{"compound": "Sc2ZnSi", "space_group": "P4/mmm", "system": "at 3 GPa", "method": "r2SCAN", "density of electronic states g(E) within roughly 0.2 eV on either side of the Fermi level [states/eV per atom]": 0.580, "mean Fermi velocity ⟨vF⟩ [10⁵ m/s]": 3.230}
{"compound": "HfTiCN", "space_group": "P3m1", "method": "PW91", "density of electronic states g(E) within roughly 0.2 eV on either side of the Fermi level [states/eV per atom]": 0.393, "mean Fermi velocity ⟨vF⟩ [10⁵ m/s]": 4.054}
{"compound": "SnSi2", "space_group": "#191", "method": "PW91", "density of electronic states g(E) within roughly 0.2 eV on either side of the Fermi level [states/eV per atom]": 0.563, "mean Fermi velocity ⟨vF⟩ [10⁵ m/s]": 10.82}
{"compound": "L12 PdCu3", "space_group": "Pm-3m", "method": "PW91", "density of electronic states g(E) within roughly 0.2 eV on either side of the Fermi level [states/eV per atom]": 0.354, "VRH shear modulus G [GPa]": 49.38, "Hill-averaged Young's modulus [GPa]": 134.3, "elastic stiffness coefficient c11 [GPa]": 193.2, "elastic stiffness coefficient c12 [GPa]": 143.3, "elastic stiffness coefficient c44 [GPa]": 77.77}
{"compound": "alpha-Ti", "space_group": "P63/mmc", "method": "PBEsol", "density of electronic states g(E) within roughly 0.2 eV on either side of the Fermi level [states/eV per atom]": 1.054, "VRH shear modulus G [GPa]": 43.60, "Hill-averaged Young's modulus [GPa]": 116.6, "elastic stiffness coefficient c11 [GPa]": 177.9, "elastic stiffness coefficient c12 [GPa]": 94.91, "elastic stiffness coefficient c13 [GPa]": 83.12, "observed": "shear modulus = 44.8 GPa (polycrystal, 298 K), Young's modulus = 107 GPa (in tension), C11 = 162.4 GPa (α, hexagonal close-packed, single crystal, 298 K, adiabatic), C12 = 90 GPa (single crystal), C13 = 69 GPa (α, hexagonal close-packed, single crystal, 298 K, adiabatic)"}
{"compound": "AuGa2", "space_group": "#140", "method": "PBE", "density of electronic states g(E) within roughly 0.2 eV on either side of the Fermi level [states/eV per atom]": 0.343}
{"compound": "VMoAs2", "space_group": "P3m1", "method": "PBE", "density of electronic states g(E) within roughly 0.2 eV on either side of the Fermi level [states/eV per atom]": 0.662}
{"compound": "ordered Sn0.25Ge0.75", "space_group": "#156", "method": "LDA", "remark": "doubtful", "density of electronic states g(E) within roughly 0.2 eV on either side of the Fermi level [states/eV per atom]": 0.088}
{"compound": "TiMoN2", "space_group": "#164", "method": "LDA", "remark": "doubtful", "density of electronic states g(E) within roughly 0.2 eV on either side of the Fermi level [states/eV per atom]": 0.255}
{"compound": "Ni4AuCuSn2", "space_group": "#166", "system": "-0.75% uniaxial strain along [11-20]", "method": "LDA", "density of electronic states g(E) within roughly 0.2 eV on either side of the Fermi level [states/eV per atom]": 0.479, "E_strained − E_unstrained [meV per atom]": 0.094, "uniaxial stress (tension positive) [GPa]": -0.214}
{"compound": "Cr3C2N", "space_group": "#189", "method": "AM05", "remark": "doubtful", "density of electronic states g(E) within roughly 0.2 eV on either side of the Fermi level [states/eV per atom]": 0.392}
{"compound": "BaSrTiNbO6", "space_group": "#216", "system": "on the lattice of BaSrHfNbO6", "method": "SCAN", "density of electronic states g(E) within roughly 0.2 eV on either side of the Fermi level [states/eV per atom]": 0.234}